Simulation summary

When pristine Ge(100) with tilted dimers in a p(2×2) arrangement (1.28 nm² supercell) is calculated with r²SCAN+rVV10, the highest occupied level of the slab (relative to vacuum) is -5.00 eV and the lowest unoccupied level of the slab (relative to vacuum) is -4.58 eV.
When the etch step (*Si)2(*SiH)Si(NH2) + HCl(g) → (*Si)2SiCl(NH2) + *SiH2 (HCl breaking the Si-Si dimer bond) on Si(100)-(2×1), with one NH2 and one H on each dimer, and every NH2 on the same side of the row (1.18 nm² cell) is calculated with r²SCAN+rVV10 (remark: its k-points omit Γ, so the gap may be too wide), the highest occupied level of the slab (before the step, relative to vacuum) is -4.53 eV and the lowest unoccupied level of the slab (before the step, relative to vacuum) is -3.02 eV.
We ran r²SCAN+rVV10 on an inhibitor layer of 1-hexene (bound by BuCHCH2 + H* → C6H13*) on amorphous SiO2 with 4.1 OH per nm² (1.45 nm² cell, 0.7 molecules per nm²) (remark: one patch of a glass that a learned potential made; the slab has a lower form; this layer may not form) and found that its highest occupied level of the slab (relative to vacuum) is -7.58 eV and its lowest unoccupied level of the slab (relative to vacuum) is -1.90 eV.
When a full inhibitor layer of butyltrihydroxysilane (bound by Si(nBu)(OH)3 + NH2* → SiC4H11O3* + NH3) on amorphous Si3N4 with 4.3 NH2 and 4.3 NH per nm² (1.16 nm² cell, 3.4 molecules per nm²) is calculated with r²SCAN+rVV10 (remark: one patch of a glass that a learned potential made; the slab has a lower form), the highest occupied level of the slab (relative to vacuum) is -5.67 eV and the lowest unoccupied level of the slab (relative to vacuum) is -1.53 eV.
We ran r²SCAN+rVV10 on the etch step *ZrF4 + *O + HF(g) + H2O(g) → *ZrF4-F + *O-H + H2O(g) (HF splitting its H-F bond over ZrF4 and O, with H2O as the proton's relay) on fluorinated monoclinic ZrO2(-111), with 18.0 F per nm² (at a site with one Zr that starts bonded to O at 1.97, O at 1.99, O at 2.24, F at 2.02, F at 2.07, F at 2.16 and F at 2.36 Å, 1.33 nm² cell) (remark: the surface is metastable, as it has a lower form) and found that its highest occupied level of the slab (before the step, relative to vacuum) is -9.62 eV, its lowest unoccupied level of the slab (before the step, relative to vacuum) is -4.91 eV, its highest occupied level of the slab (after the step, with any gaseous product gone, relative to vacuum) is -9.72 eV and its lowest unoccupied level of the slab (after the step, with any gaseous product gone, relative to vacuum) is -5.11 eV.
We ran r²SCAN+rVV10 on H-capped Si<sub>0.5</sub>Ge<sub>0.5</sub>(100)-(2×1) (one H per dimer atom) after uptake of 1.6 HCl per nm² (1.23 nm² surface cell) (remark: a rebuilt layer, which a real surface needn't reach; one random arrangement of the alloy; this method missed its lab check on level shifts) and found that its highest occupied level of the slab (relative to vacuum) is -5.39 eV and its lowest unoccupied level of the slab (relative to vacuum) is -3.91 eV.